Simulation summary

r2SCAN meta-GGA run on InGaZnO₄ (amorphous), Ga atom (bonded to 5 O; 3.86 Å from the defect) at an O vacancy holding one H (charge +1; as H on metal; the missing O was bonded to 1 In, 1 Ga and 1 Zn; nearest metals In at 1.9 Å, Ga at 2.3 Å, Zn at 2.4 Å, In at 2.8 Å and In at 3.4 Å) (remark: such values missed their lab check; a learned potential made the glass) finished: ⁷¹Ga quadrupolar coupling constant C_Q = -20.7 MHz, electric field gradient asymmetry parameter = 0.88